The reaction P=O + HCl → P(Cl)-OH of one molecule with one P=O bond in phosphosilicate glass (P/Si molar ratio 0.125, simulated as Si<sub>32</sub>P<sub>4</sub>O<sub>74</sub>) (at one 1.45 Å bond picked as typical, with the attacked P bonded to O at 1.45, O at 1.57, O at 1.57 and O at 1.58 Å, and the double bond's O to 1 P, in the product) was studied in r2SCAN+rVV10 (remark: the glass is a bond-switching model), where its d(P–O) between the attacked P and the double bond's O equals 1.59 Å, its P···Cl separation of the attacked centre and the guest molecule's Cl equals 2.22 Å, its distance between the Cl of the molecule and the transferred H equals 3.55 Å and its interatomic separation of the double bond's O and the transferred H equals 0.98 Å.

Within r2SCAN+rVV10, the reaction P=O + H2 → P(H)-OH of one molecule with one P=O bond in borophosphosilicate glass (BPSG) with 3 B and 2 P atoms per 14 Si atoms (Si<sub>28</sub>B<sub>6</sub>P<sub>4</sub>O<sub>75</sub> cell) (at one 1.45 Å bond picked as typical, with the attacked P bonded to O at 1.45, O at 1.57, O at 1.57 and O at 1.58 Å, and the double bond's O to 1 P, with the molecule beside it, before it reacts) (remark: the glass is a bond-switching model) is found to have a d(P–O) between the attacked P and the double bond's O of 1.45 Å, a distance between the attacked P and the attacking H of the molecule of 3.34 Å, a H–H separation between the attacking and transferring atoms of the molecule of 0.75 Å and an interatomic separation of the double bond's O and the transferred H of 2.47 Å.